DFT results

With DFT (r2SCAN), we obtain for Ag-for-Si substitution at the (110) twin interface in MnP-type NiSi (substituting on the most compressed Si site, one solute atom per 0.68 nm²) (remark: not checked against measurements) a segregation energy relative to a substitutional site in bulk NiSi (negative = favorable segregation) of -0.52 eV.